First-principles data

HSE06 with spin-orbit coupling predicts that wurtzite BeTe has a calculated band gap E_g of 2.57 eV. Measurements on BeTe (F-43m) find a band gap of 2.8 eV (indirect).
DFT (r2SCAN) gives a (10-10)-oriented As4CoMn3 surface in P-3m1, trigonal a specific surface energy of 0.98 J/m^2.
DFT (r2SCAN) gives P2Ru2Tl in I4/mmm, tetragonal a ΔE_f of -0.41 eV per atom.
G0W0@r2SCAN (with r2SCAN's spin-orbit coupling added) predicts that BaPdS2 in I41/amd, tetragonal has a calculated direct QP gap (G₀W₀+SOC) of 1.94 eV and a calculated G₀W₀+SOC gap difference E_g(direct) − E_g(fundamental) of 0.17 eV.